* cubic CaF₂, fluorine divacancy (VF–VF), charge 0, atom: Ca with 6 F at 2.34 to 2.35 Å, 2.4 Å from the defect: HSE06 ΔSCF on r2SCAN geometries (remark: such values missed their lab check, which had only other elements) Ca 2p core-level shift relative to the perfect crystal -1.77 eV
* rutile SnO₂ (P4₂/mnm, #136), manganese-for-tin substitution (MnSn), charge -1, spin 2, about C2h symmetry, nucleus: Mn with 6 O at 1.95 to 2.12 Å, part of the defect and with the most spin: PBEsol on HSE06 geometries (remark: not checked against measurements) e²Qq/h (⁵⁵Mn) 46.0 MHz